First-principles data

| crystal | system | method | remark | Pt 4f7/2 core-level binding energy relative to EF (calibrated against one experimental peak) [eV] | EB(Pt 4f7/2) − EB(substrate Pt 4f7/2) [eV] |
|---|---|---|---|---|---|
| uncovered (111) face of platinum | surface Pt atom (bonded to 9 Pt, and to Zn of the adsorbate; level with the adsorbate-free surface's top heavy atom; one of 3 alike) beside the adsorbed product of the step ZnEt* → Zn* + Et* (earlier: ZnEt2 dissociates at its bond to Et), surface coverage 0.94 nm⁻² | PBEsol ΔSCF on r2SCAN+rVV10 geometries | its lab check passed, but had no case like this; the program warned about the relaxation's electronic state; the product may have lower forms | 70.90 | -0.16 |